| formula | symmetry | functional | formation energy [eV per atom] |
|---|---|---|---|
| Tl4Pa3SbO12 | Im-3m | r²SCAN | -2.53 |